Simulation summary

Nb5WMo4 intermetallic [P4/mmm, tetragonal]; rev-vdW-DF2 (remark: doubtful: it includes the strain energy of another functional's geometry); formation energy: -0.11 eV per atom
Ta4WC5 (tantalum tungsten carbide) [C2/m, monoclinic], (100) surface plane, 13.5 Å thick; DFT-r2SCAN; work function: 4.25 eV